r2SCAN+rVV10 run on α-cristobalite SiO₂(101) surface with 2.4 OSi(CH3)3 and 2.4 OH groups per nm², Hf atom (bonded to 4 Br, and to O of the surface) of intact adsorbed HfBr4, at a coverage of 0.61/nm² (remark: one of several forms of this termination) finished: shortest Hf–Br bond length = 2.43 angstrom, maximum bond distance r_max(Hf–Br) = 2.55 angstrom, Hf(adsorbate)-O(surface) bond distance = 2.29 angstrom, height z (z = 0 at the top heavy atom of the adsorbate-free surface) = -1.2 angstrom
r2SCAN+rVV10 run on hydroxylated monoclinic HfO2(-111), with 2.3 terminal OH and 2.3 bridging OH per nm², Hf atom (bonded to 4 Br, and to 2 O of the surface) of intact adsorbed HfBr4, coverage 0.76 per nm² (remark: at best metastable, as a reacted form is lower; a bond of the surface opens) finished: shortest Hf–Br bond length = 2.53 angstrom, maximum bond distance r_max(Hf–Br) = 2.84 angstrom, length of the shortest bond from hafnium to surface oxygen = 1.96 angstrom, largest Hf(adsorbate)–O(surface) bond distance = 2.21 angstrom, height z (z = 0 at the top heavy atom of the adsorbate-free surface) = 0.6 angstrom
r2SCAN+rVV10 run on β-Si₃N₄(0001) surface with 6.0 NH₂ and 6.0 NH groups per nm², Hf atom (in Br3Hf; bonded to 3 Br, and to 4 N of the surface) of the adsorbed product of the step N-H* + HfBr4 → N-HfBr3* + HBr, at a coverage of 0.67/nm² (remark: the product may have lower forms) finished: shortest Hf–Br bond length = 2.63 angstrom, maximum bond distance r_max(Hf–Br) = 2.75 angstrom, length of the shortest bond from hafnium to surface nitrogen = 2.09 angstrom, largest Hf(adsorbate)–N(surface) bond distance = 2.54 angstrom, height z (z = 0 at the top heavy atom of the adsorbate-free surface) = 0.6 angstrom